DFT results

Within r2SCAN with a full core hole, an O atom (neighbours Ga at 1.80 Å (which has 4 O), Ga at 1.88 Å (5 O), In at 2.05 Å (6 O)) in a-InGaZnO4 model prepared by cooling at 270 K/ps (sample 4, generated by quenching, no defect introduced, smeared by 1 eV, energy axis anchored to the peak position measured for ZnO) (remark: such values missed their lab check; a learned potential made the glass) is found to have a X-ray absorption onset E_onset at the O K edge (0.25 Mb criterion) of 532.82 eV, an E_centroid (O K-edge XAS, 528–548 eV) of 538.97 eV, a position of the 1st of 3 absorption peaks at the O K edge of 535.5 eV, an energy of the 2nd of 3 peaks in the O K-edge XANES of 539.0 eV and an E_peak (O K-edge absorption, peak 3 of 3) of 547.0 eV. The reaction O-H* + O-AlEt2* → (O)2AlEt* + C2H6 (later ligand exchange; following O-H* + AlEt3 → O-AlEt2* + C2H6; the grafted Al is bonded to one O and one OH of the surface) on amorphous SiO2 with 4.1 OH per nm² (1.45 nm² cell) was studied in transition-state theory on ωB97M-V//r2SCAN+rVV10 (remark: r2SCAN+rVV10 missed its lab check on barriers; a higher saddle may lie on the way; one patch of a glass that a learned potential made), where its log10 k (k in s⁻¹) at 100 °C equals 4.8, its log10 k (k in s⁻¹) at 200 °C equals 6.4, its log10 k (k in s⁻¹) at 300 °C equals 7.4 and its log10 k (k in s⁻¹) at 400 °C equals 8.1.